HSE run on LaYGe3 (Cmcm), (001) slab, 6.0 Å thick film finished: calculated band gap = 0.00 eV
r²SCAN run on Sc2RuCo (P4/mmm), (110) surface, 11.1 Å film finished: surface energy = 2.07 J/m²
HSE run on SrLa4Se5 (I4/mmm), (110) slab, 12.1 Å thick film finished: work function = 2.29 eV
r²SCAN run on Mg2Y3CrS8 (R-3m) finished: largest spin moment on one atom = 2.970 μB
HSE run on ZrCoNiZn (F-43m), (110) slab, 6.3 Å thick film (remark: doubtful: it includes the strain energy of another functional's geometry) finished: surface energy = 1.85 J/m²
GGA-PBEsol run on SnSi5 (P3m1), v_{Sn}^× (site 2 of 2), 36-atom supercell (remark: doubtful: a label or description may not fit the structure that was computed) finished: density of states within about 0.4 eV of the Fermi level = 0.163 states/eV per atom
GGA-PBEsol run on AuCu2SiS4 (I-42m), (100) slab, 13.4 Å thick film finished: work function = 6.04 eV
GGA-PBEsol run on V3Ru2Fe2 (R-3m), (0001) slab, 17.7 Å thick film finished: magnetic moment = 0.33 μB per atom
r²SCAN run on Y8As4P3S (R-3m), Sb_{P}, on 1 of 6 sublattice sites finished: density of states within about 0.4 eV of the Fermi level = 0.163 states/eV per atom
r²SCAN run on RuRhCoAl3 (P3m1), Cd_{Al} (next to 6 Al, 3 Co, 2 Rh and 3 Ru), on 1 of 18 sublattice sites finished: density of states within about 0.4 eV of the Fermi level = 0.295 states/eV per atom
LMBJ run on NaAgIn2Te4 (I-42m) finished: electron effective mass = 0.17 electron masses
LDA+U run on güggenite (MgCu2O3), (010) slab, 18.7 Å thick film finished: work function = 6.04 eV
HSE run on Lu2S2Te (Immm), (010) slab, 5.2 Å thick film finished: calculated band gap = 3.32 eV
r²SCAN run on Cd4Zn3S6Se (R3m), Se_{S}^× (site 1 of 6), 42-atom simulation cell, with respect to the elemental phases finished: formation energy = 0.26 eV
evGW0@r²SCAN run on dolomite-type CaB2SnO6, v_{B}^×, 40-atom supercell finished: calculated gap between filled and empty levels = 3.145 eV
PET-OMat-S (machine-learned potential) run on Ga2AlN3 (Cc), v_{N}^× (site 1 of 3), 36-atom simulation cell, with respect to the elemental phases finished: formation energy = 3.70 eV
GGA-PBEsol run on Mg2TaN3 (C2/m), (010) surface, 4.6 Å film finished: surface energy = 3.60 J/m²
DFT-LDA run on Ca3LaSn12 (P4/mmm) finished: density of states within about 0.4 eV of the Fermi level = 0.441 states/eV per atom
GGA-PBEsol run on NiAu5 (C2/m), (100) slab, 17.5 Å thick film finished: calculated band gap = 0.00 eV
GGA-PBEsol run on Ta4Cu3 (P6/mmm) finished: calculated band gap = 0.00 eV
HISS run on Cd4MnS4Se (I-4), (100) slab, 13.8 Å thick film finished: calculated band gap = 2.09 eV
r²SCAN+rVV10 run on TaPt2 (Cmcm), (001) slab, 11.8 Å thick film finished: surface energy = 2.32 J/m²
HISS run on Mn2Fe5Al (I4/mmm), (100) slab, 3.9 Å thick film finished: magnetic moment = 2.67 μB per atom
HSE run on CuSbTe (P213), S_{Te}, on 1 of 8 sublattice sites finished: density of states within about 0.4 eV of the Fermi level = 0.433 states/eV per atom